Compound  Space group  Theory  Result
ordered Hf₀.₅Zr₀.₅ (10-11)  P-6m2, hexagonal  DFT-r2SCAN  surface energy 1.86 J/m²
Pd₆Al (11-20)  R-3m, rhombohedral  r2SCAN+rVV10  surface energy 1.80 J/m²
Hf₅N₂  C2/c, monoclinic  DFT (LDA)  formation energy -1.27 eV per atom
SrGa₂As₂ (210)  P2/m, monoclinic  DFT-r2SCAN  ionization energy 3.71 eV